Relaxed structures from a DFT study of these cases:
- the sublimation In2(C12H27O4Si)2(Me)4(s) → In2(C12H27O4Si)2(Me)4(g) (C12H27O4Si has SMILES CC(C)(C)O[Si]([O-])(OC(C)(C)C)OC(C)(C)C); molecular crystal, hypothetical packing copied from the Al analogue
- the sublimation 1/2 In2(C12H27O4Si)2(Me)4(s) → InC14H33O4Si(g) (C12H27O4Si has SMILES CC(C)(C)O[Si]([O-])(OC(C)(C)C)OC(C)(C)C); molecular crystal, hypothetical packing copied from the Al analogue
- solid In2(C12H27O4Si)2(Me)4 (C12H27O4Si has SMILES CC(C)(C)O[Si]([O-])(OC(C)(C)C)OC(C)(C)C); molecular crystal, hypothetical packing copied from the Al analogue
- gaseous In2(C12H27O4Si)2(Me)4 (C12H27O4Si has SMILES CC(C)(C)O[Si]([O-])(OC(C)(C)C)OC(C)(C)C); hypothetical packing copied from the Al analogue
- gaseous InC14H33O4Si, the monomer of In2(C12H27O4Si)2(Me)4 (C12H27O4Si has SMILES CC(C)(C)O[Si]([O-])(OC(C)(C)C)OC(C)(C)C); hypothetical packing copied from the Al analogue

They can include metastable forms, forms that only their symmetry keeps from distorting, and reference structures, such as a clean host or a free molecule. Many lattices were held, and may come from another functional.

The crystal (InC14H33O4Si), relaxed in rev-vdW-DF2 with the lattice free:
{"group": "Pnn2", "cell": {"a": 14.471, "b": 14.704, "c": 9.231}, "sites": [["C", "4c", 0.0367, 0.3706, 0.2384], ["C", "4c", 0.0778, 0.8967, 0.4501], ["C", "4c", 0.1036, 0.6325, 0.7097], ["C", "4c", 0.1145, 0.3055, 0.28], ["C", "4c", 0.1146, 0.8351, 0.024], ["C", "4c", 0.1174, 0.2386, 0.8559], ["C", "4c", 0.1177, 0.2917, 0.444], ["C", "4c", 0.1216, 0.0684, 0.8241], ["C", "4c", 0.1454, 0.5524, 0.9419], ["C", "4c", 0.1741, 0.571, 0.7856], ["C", "4c", 0.1765, 0.1527, 0.8686], ["C", "4c", 0.1854, 0.4813, 0.7038], ["C", "4c", 0.207, 0.3401, 0.2217], ["C", "4c", 0.2364, 0.6616, 0.2763], ["H", "4c", 0.0092, 0.9058, 0.4995], ["H", "4c", 0.0302, 0.6551, 0.2779], ["H", "4c", 0.0329, 0.3783, 0.1199], ["H", "4c", 0.0352, 0.5993, 0.7075], ["H", "4c", 0.049, 0.4381, 0.2866], ["H", "4c", 0.0503, 0.2669, 0.4831], ["H", "4c", 0.0571, 0.2352, 0.9283], ["H", "4c", 0.059, 0.0608, 0.8906], ["H", "4c", 0.0797, 0.5143, 0.9451], ["H", "4c", 0.0847, 0.867, 0.9271], ["H", "4c", 0.0924, 0.2465, 0.7438], ["H", "4c", 0.0962, 0.7626, 0.0262], ["H", "4c", 0.0967, 0.6974, 0.7682], ["H", "4c", 0.1009, 0.0733, 0.7094], ["H", "4c", 0.1076, 0.8321, 0.4877], ["H", "4c", 0.119, 0.4449, 0.7001], ["H", "4c", 0.1229, 0.9531, 0.484], ["H", "4c", 0.1254, 0.6465, 0.5977], ["H", "4c", 0.1336, 0.3561, 0.4994], ["H", "4c", 0.1361, 0.6166, 0.0013], ["H", "4c", 0.1582, 0.2992, 0.8843], ["H", "4c", 0.1638, 0.0067, 0.8378], ["H", "4c", 0.1712, 0.2414, 0.4718], ["H", "4c", 0.1902, 0.8413, 0.0198], ["H", "4c", 0.1934, 0.6001, 0.2871], ["H", "4c", 0.1956, 0.7209, 0.3118], ["H", "4c", 0.1987, 0.5119, 0.9977], ["H", "4c", 0.2048, 0.3463, 0.1029], ["H", "4c", 0.2088, 0.4933, 0.5918], ["H", "4c", 0.222, 0.4077, 0.2674], ["H", "4c", 0.2357, 0.437, 0.7594], ["H", "4c", 0.2361, 0.7942, 0.7515], ["H", "4c", 0.2456, 0.1703, 0.6612], ["In", "4c", 0.0624, 0.9005, 0.2166], ["O", "4c", 0.0798, 0.0489, 0.1718], ["O", "4c", 0.0908, 0.2183, 0.2152], ["O", "4c", 0.21, 0.1429, 0.0164], ["O", "4c", 0.2379, 0.1186, 0.2945], ["Si", "4c", 0.1562, 0.1298, 0.1719]]}

A free molecule (28 C, 66 H, 2 In, 8 O and 2 Si atoms), relaxed in rev-vdW-DF2:
106
pbc="F F F"
H 2.716 4.637 1.422
H 4.486 4.456 1.595
H 3.396 3.158 2.157
H 4.613 1.477 0.731
H 5.717 2.718 0.073
H 4.731 1.716 -1.036
H 2.956 5.042 -1.071
H 3.803 3.846 -2.091
H 4.727 4.859 -0.95
H -0.057 4.041 0.146
H -1.03 5.42 -0.429
H 0.737 5.411 -0.676
H -0.556 4.624 -4.108
H 0.492 5.72 -3.165
H -1.285 5.808 -2.985
H -1.563 2.468 -1.201
H -1.738 2.702 -2.961
H -2.514 3.848 -1.832
H 4.663 0.543 -3.91
H 3.758 -0.05 -5.333
H 3.48 -0.782 -3.726
H 2.135 3.261 -4.435
H 2.914 2.363 -5.774
H 3.883 2.888 -4.37
H 1.023 -0.316 -3.895
H 1.206 0.464 -5.485
H 0.428 1.36 -4.152
H -3.562 -4.031 -1.401
H -2.827 -5.644 -1.636
H -1.968 -4.181 -2.193
H 0.061 -4.824 -0.849
H -0.737 -6.285 -0.199
H -0.068 -5.055 0.918
H -3.786 -4.448 1.092
H -2.347 -4.889 2.054
H -3.047 -6.062 0.908
H -3.847 -1.245 -0.048
H -5.446 -0.783 0.593
H -4.861 -2.458 0.78
H -4.417 -1.063 4.233
H -5.149 -2.386 3.283
H -5.81 -0.728 3.164
H -2.798 0.655 1.311
H -3.017 0.703 3.081
H -4.389 1.095 2.006
H 1.116 -4.681 3.764
H 1.433 -3.668 5.202
H 1.983 -3.13 3.588
H -2.252 -3.177 4.438
H -1.107 -3.658 5.728
H -1.338 -4.71 4.306
H 0.758 -0.959 3.85
H 0.131 -1.422 5.451
H -1.01 -0.943 4.167
H 3.115 -0.54 0.548
H 2.205 -1.611 1.659
H 3.224 -0.289 2.319
H 0.408 3.142 2.534
H -0.578 1.897 3.36
H -1.117 2.56 1.79
H 1.494 -2.761 -0.664
H 2.178 -1.528 -1.769
H 1.233 -2.902 -2.431
H -2.927 -1.339 -2.47
H -2.093 0.015 -3.292
H -2.842 0.274 -1.69
O 2.344 2.563 -0.154
O 0.792 3.27 -2.329
O 2.626 1.403 -2.537
O -1.667 -3.048 0.137
O -2.762 -1.86 2.379
O -0.399 -2.998 2.481
O 0.487 0.989 -0.847
O -0.751 -0.8 0.854
C 3.549 3.92 1.377
C 4.74 2.229 -0.063
C 3.781 4.316 -1.096
C -0.164 4.78 -0.661
C -0.434 5.126 -3.136
C -1.622 3.224 -1.998
C 3.69 0.16 -4.255
C 2.897 2.509 -4.682
C 1.227 0.642 -4.398
C -2.614 -4.59 -1.401
C -0.583 -5.205 -0.042
C -2.832 -4.995 1.072
C -4.554 -1.402 0.78
C -4.886 -1.317 3.271
C -3.506 0.448 2.127
C 1.177 -3.645 4.132
C -1.287 -3.662 4.641
C -0.067 -1.473 4.369
C 3.613 3.262 0
C -0.363 4.093 -2.013
C 2.594 1.186 -3.974
C -1.925 -4.471 -0.043
C -3.923 -1.024 2.121
C -0.156 -2.932 3.913
C 2.559 -0.584 1.494
C -0.239 2.268 2.382
C 1.325 -2.198 -1.592
C -2.302 -0.448 -2.318
In 0.837 0.715 1.338
In -0.452 -0.991 -1.347
Si 1.527 2.051 -1.504
Si -1.399 -2.142 1.501

A free molecule (28 C, 66 H, 2 In, 8 O and 2 Si atoms), relaxed in rev-vdW-DF2:
106
pbc="F F F"
H -0.976 1.774 -5.163
H -1.247 3.534 -5.319
H -1.909 2.65 -3.916
H -0.746 4.229 -2.338
H 0.007 5.141 -3.677
H 1.029 4.414 -2.398
H 1.536 2.099 -5.332
H 2.369 3.205 -4.206
H 1.314 3.864 -5.484
H 0.397 -0.861 -3.823
H 1.174 -1.942 -5.009
H 1.199 -0.175 -5.262
H 4.709 -0.888 -4.13
H 3.721 -0.153 -5.423
H 3.76 -1.93 -5.229
H 1.805 -1.907 -1.974
H 3.586 -1.899 -2.096
H 2.628 -2.979 -3.147
H 3.653 4.751 -0.814
H 5.056 4.067 0.056
H 3.396 3.754 0.644
H 4.683 1.924 -3.052
H 5.843 2.937 -2.138
H 4.448 3.695 -2.951
H 3.788 1.278 0.568
H 5.446 1.491 -0.047
H 4.293 0.482 -0.961
H -2.506 -1.656 4.954
H -1.471 -2.097 6.337
H -1.448 -3.089 4.853
H 1.067 -2.797 4.668
H 1.093 -1.804 6.155
H 1.776 -1.157 4.637
H -1.482 0.682 4.862
H 0.294 0.869 4.802
H -0.488 0.277 6.295
H -0.004 -3.559 1.686
H -0.535 -5.254 1.531
H -0.795 -4.375 3.062
H -4.236 -4.432 1.559
H -3.277 -4.849 3.006
H -3.074 -5.789 1.498
H -1.373 -2.96 -0.378
H -3.124 -3.305 -0.42
H -1.951 -4.647 -0.539
H -5.577 1.805 2.782
H -3.935 2.309 2.287
H -4.23 1.746 3.955
H -4.716 -0.677 4.41
H -4.687 -1.871 3.077
H -6.041 -0.707 3.216
H -3.962 0.681 0.379
H -5.587 0.096 0.814
H -4.241 -1.068 0.677
H -0.714 3.082 -0.112
H -1.878 2.3 1.004
H -2.455 3.034 -0.529
H -3.105 -1.097 -2.159
H -1.457 -1.681 -2.526
H -2.147 -0.307 -3.449
H 0.271 1.898 2.519
H 1.455 2.455 1.295
H 2.027 1.793 2.862
H 2.402 -2.566 2.06
H 3.372 -1.907 0.707
H 1.853 -2.785 0.367
O 0.361 1.865 -2.899
O 2.703 0.41 -3.085
O 2.542 2.502 -1.507
O -0.423 -1.17 3.235
O -2.514 -2.538 2.056
O -2.763 -0.009 2.713
O 0.946 0.314 -0.986
O -0.91 -0.711 0.794
C -1.052 2.72 -4.605
C 0.125 4.273 -3.008
C 1.438 3.037 -4.767
C 1.256 -0.968 -4.5
C 3.764 -0.971 -4.688
C 2.651 -1.986 -2.671
C 4.017 3.876 -0.256
C 4.781 2.803 -2.399
C 4.391 1.391 -0.347
C -1.524 -2.062 5.238
C 0.968 -1.774 5.062
C -0.527 0.25 5.195
C -0.79 -4.275 1.966
C -3.253 -4.783 1.907
C -2.149 -3.673 -0.064
C -4.503 1.594 2.9
C -4.956 -0.84 3.347
C -4.51 -0.049 0.996
C 0.234 2.983 -3.824
C 2.576 -0.886 -3.731
C 3.941 2.626 -1.132
C -0.393 -1.188 4.692
C -2.158 -3.815 1.459
C -4.188 0.159 2.478
C -1.633 2.483 -0.052
C -2.095 -0.789 -2.463
C 1.26 1.71 2.079
C 2.351 -2.1 1.067
In -1.271 0.579 -1.011
In 1.242 -0.252 1.17
Si 1.677 1.241 -2.104
Si -1.687 -1.12 2.162

A free molecule (14 C, 33 H, 1 In, 4 O and 1 Si atoms), relaxed in rev-vdW-DF2:
53
pbc="F F F"
H -4.336 0.373 1.989
H -3.261 1.493 1.081
H -3.6 1.775 2.817
H -1.722 -2.029 4.548
H -0.086 -1.313 4.392
H -0.633 -2.549 3.222
H -1.085 -3.543 0.367
H -2.46 -3.725 -0.76
H -2.685 -2.864 0.784
H -3.555 -0.834 -0.433
H -3.323 -1.598 -2.029
H -2.544 -0.026 -1.664
H 0.325 -2.46 -1.444
H -0.285 -1.023 -2.309
H -1.023 -2.621 -2.607
H 1.478 -1.382 2.144
H 3.036 -2.22 1.929
H 1.699 -2.525 0.785
H 4.017 -0.298 -1.176
H 3.238 -1.904 -1.142
H 4.584 -1.54 -0.022
H 2.55 0.911 2.057
H 3.666 1.322 0.72
H 4.156 0.124 1.948
H -1.757 2.716 -2.781
H -0.828 4.233 -2.61
H -1.801 3.619 -1.241
H 1.752 1.449 -2.376
H 1.348 2.947 -3.27
H 0.338 1.488 -3.467
H 0.214 3.586 0.308
H 1.204 4.268 -1.018
H 1.714 2.766 -0.206
O -0.004 0.924 1.758
O -0.984 -0.912 0.33
O 1.595 -0.054 -0.264
O -0.522 1.337 -0.957
In -1.679 -0.147 2.524
C -3.441 1.006 2.048
C -0.953 -1.698 3.839
C -1.977 -3.045 -0.042
C -2.831 -1.001 -1.245
C -0.58 -1.971 -1.836
C 2.193 -1.753 1.396
C 3.696 -1.12 -0.519
C 3.304 0.507 1.365
C -1.159 3.324 -2.085
C 0.927 2.075 -2.745
C 0.841 3.334 -0.561
C -1.595 -1.732 -0.72
C 2.693 -0.608 0.514
C 0.041 2.522 -1.582
Si 0.097 0.399 0.242

A free molecule (14 C, 33 H, 1 In, 4 O and 1 Si atoms), relaxed in rev-vdW-DF2:
53
pbc="F F F"
H 1.557 -0.7 -3.412
H 0.959 -2.391 -3.47
H 2.678 -2.044 -3.826
H 3.148 -2.729 1.314
H 4.142 -3.502 0.039
H 2.54 -4.176 0.437
H -1.005 0.215 -3.58
H -2.644 0.874 -3.304
H -1.946 -0.314 -2.164
H -2.358 1.362 -0.228
H -2.995 2.568 -1.377
H -1.619 2.979 -0.317
H 0.013 2.507 -3.659
H -0.25 3.656 -2.321
H -1.597 3.253 -3.428
H 2.07 2.581 0.68
H 1.758 3.705 2.031
H 0.524 3.476 0.761
H -0.889 1.521 3.646
H -1.204 2.862 2.51
H -0.012 3.067 3.827
H 2.501 0.66 2.287
H 1.301 0.27 3.557
H 2.258 1.773 3.669
H -1.621 -3.152 -1.274
H -1.844 -4.057 0.252
H -0.217 -3.896 -0.454
H -2.128 -0.421 1.263
H -2.962 -1.997 1.323
H -2.787 -1.153 -0.236
H 0.688 -2.88 1.682
H -0.912 -3.023 2.456
H -0.098 -1.434 2.381
O 2.162 0.016 -0.242
O 0.13 1.229 -1.407
O 0.017 0.875 1.292
O -0.089 -1.262 -0.339
In 2.236 -1.916 -1.108
C 1.814 -1.749 -3.217
C 3.119 -3.247 0.346
C -1.716 0.547 -2.809
C -2.077 2.175 -0.912
C -0.714 2.85 -2.908
C 1.293 2.966 1.36
C -0.424 2.353 3.097
C 1.753 1.087 2.971
C -1.175 -3.375 -0.293
C -2.29 -1.365 0.722
C -0.275 -2.372 1.836
C -1.107 1.69 -1.991
C 0.676 1.828 2.177
C -0.961 -2.086 0.499
Si 0.581 0.293 -0.14
